Simulation summary

Q: What does B2GP-PLYP-D3(BJ)//ωB97X-D3(BJ) give for the gas-phase dissociative electron attachment e⁻ + InClBr → InBr⁻ + Cl (remark: not checked against measurements)?
A: The thermodynamic energy threshold E_thr at 0 K is 1.32 eV.